crystal	symmetry	method	remark	result	experiment
Ba2SrB6O12	R-3c	r²SCAN	-	shortest B–O bond length 1.32 Å; shortest Sr–O bond length 2.51 Å; shortest Ba–O bond length 2.78 Å	-
KS2Ti	R3m	r²SCAN	-	absorptive part of the interband relative permittivity at 0.5 eV 24; absorptive part of the interband relative permittivity at 0.75 eV 7.9; absorptive part of the interband relative permittivity at 1 eV 2.5; absorptive part of the interband relative permittivity at 1.25 eV 0.57; absorptive part of the interband relative permittivity at 1.5 eV 0.11; absorptive part of the interband relative permittivity at 2 eV 0.61	-
C30H28N2O14Zn3	P-1	r²SCAN+rVV10	-	main component Vzz of the EFG tensor at N -4.39 ×10²¹ V/m²; EFG asymmetry parameter η at the N site 0.16; absolute value of eQV_zz/h at the nitrogen nucleus 2.17 MHz; highest-frequency N NQR line 1.71 MHz	-
Pd2RuTa	P4/mmm	r²SCAN	-	reflectance at 450 nm 60 %; reflectance at 550 nm 64 %; reflectance at 633 nm 64 %; reflectance at 650 nm 65 %	-
BiFeMnO6Sr	R3	r²SCAN+U	-	C15 -9.8 GPa	-
Bi3IrO7	Cmcm	r²SCAN	-	N_6s(EF) of Bi in states/(eV·Bi atom) 0.073; N_6p(EF) of Bi in states/(eV·Bi atom) 0.038; N_5d(EF) of Ir in states/(eV·Ir atom) 1.09; N_2p(EF) of O in states/(eV·O atom) 0.19	-
C4Nb5Ti	C2/m	r²SCAN	-	N_3d(EF) of Ti in states/(eV·Ti atom) 0.39; N_4d(EF) of Nb in states/(eV·Nb atom) 0.59; N_2p(EF) of C in states/(eV·C atom) 0.077	-
Tl3PbIn3Br8	R-3m	r²SCAN+rVV10	-	mean Bader charge on thallium atoms 0.67 e; mean Bader charge on lead atoms 1.20 e; mean Bader charge on indium atoms 0.73 e; mean Bader charge on bromine atoms -0.67 e	-
AuCoIr2La6	R3	r²SCAN	-	unscreened free-electron (Drude) plasma energy 2.00 eV; position of the lowest plasmon resonance 11.08 eV; LSPR quality factor −ε′/ε″ (λ = 633 nm) 0.09; solar absorptance αs (opaque) 45 %; VLT (10 nm film) 29 %; width of the hyperbolic frequency range 0.00 eV	-
Cl4F2K2U	P-1	r²SCAN+U shifted to the HSE06 gap	-	lowest photon energy with direct absorption coefficient α_dir ≥ 1 μm⁻¹ 5.32 eV; computed offset of the absorption onset above the band gap 1.73 eV; lowest photon energy with direct absorption coefficient α_dir ≥ 10 μm⁻¹ 5.62 eV; 589 nm absorption coefficient due to k-conserving transitions 0.00 per μm; theoretical maximum power conversion efficiency of a 0.5 μm thick solar cell from direct absorption 0.0 %	-
KGd(SO4)2·H2O	P2_1/c	r²SCAN shifted to the HSE06 gap	-	index of refraction along b at a wavelength of 589 nm 1.56; refractive index at 589 nm for light polarized almost perpendicular to the bc plane 1.57; refractive index at 589 nm at 10° to the c axis 1.58	refractive index = 1.598 (single crystal, at 591 nm, greatest principal value, 298 K)
C28H22Ag2Cl2O8	P-1	r²SCAN+rVV10 shifted to the HSE06 gap	-	computed offset of the absorption onset above the band gap 0.00 eV; lowest photon energy with direct absorption coefficient α_dir ≥ 10 μm⁻¹ 2.65 eV; 589 nm absorption coefficient due to k-conserving transitions 0.00 per μm; theoretical maximum power conversion efficiency of a 0.5 μm thick solar cell from direct absorption 6.8 %	-
Mg2PdRh	Fm-3m	r²SCAN	metallic, and in good metals electrons carry most of the heat	B/G ratio 1.90; longitudinal sound velocity 5.32 km s⁻¹; transverse sound velocity 2.96 km s⁻¹; mean acoustic wave velocity 3.29 km s⁻¹; TD 397 K; minimum phonon thermal conductivity 1.0 W m⁻¹ K⁻¹	-
CaIn2Zn2	I4/mmm	r²SCAN	-	mean Bader charge on calcium atoms 1.41 e; mean Bader charge on zinc atoms -0.48 e; mean Bader charge on indium atoms -0.23 e	-
AuSnIrS3	Cmcm	r²SCAN	-	real part ε1 of the complex permittivity for 633 nm light 14; imaginary part of the dielectric constant at a wavelength of 633 nm 9.5	-
NiPdTe2	P-1	r²SCAN	-	unscreened free-electron (Drude) plasma energy 3.65 eV; minimum principal-axis bare plasma energy ħω_p,min 2.80 eV; position of the lowest plasmon resonance 17.10 eV; LSPR quality factor −ε′/ε″ (λ = 633 nm) 0.50; solar absorptance αs (opaque) 42 %; VLT (10 nm film) 38 %	-
La6Ir3In	P21/m	r²SCAN	-	main component Vzz of the EFG tensor at In 12.5 ×10²¹ V/m²; EFG asymmetry parameter η at the In site 0.74; absolute value of eQV_zz/h at the indium nucleus 234 MHz; highest-frequency In NQR line 37.2 MHz	-
Sc5NbN6	C2/m	r²SCAN	-	400–700 nm absorption cross section per volume of a sphere in water in the small-particle limit 12 μm²/μm³; 700–1350 nm absorption cross section per volume of a sphere in water in the small-particle limit 27 μm²/μm³	-
GeNaNpO5	C2/c	r²SCAN	-	effective electron mass at 2° to the c direction 5.0 m₀; electron eff. mass (2° off the (100) normal) 29 m₀; me* along b 49 m₀	-
AgCaF3	Cmmm	r²SCAN	elastically unstable	ρ_calc 4.18 g/cc	-
AsLa8P3Te4	R-3m	r²SCAN+rVV10	-	unscreened free-electron (Drude) plasma energy 3.34 eV; minimum principal-axis bare plasma energy ħω_p,min 2.67 eV; position of the lowest plasmon resonance 1.43 eV; above-plasmon transparency window width 0.00 eV; solar absorptance αs (opaque) 65 %; VLT (10 nm film) 63 %	-
Ba5SrZn4	P4/mmm	r²SCAN	-	electronic DOS at the Fermi energy 0.79 per eV per atom	-
CaN2Ti	R-3m	r²SCAN with spin–orbit coupling	-	energy separation of the spin-split valence bands 0.00 meV; spin-splitting coefficient αVB 0.00 eV Å; spin splitting of the conduction band 0.00 meV; spin-splitting strength α in the conduction band 0.00 eV Å	-
BiO6Rh3	Cmmm	r²SCAN	-	electronic DOS at the Fermi energy 0.41 per eV per atom	-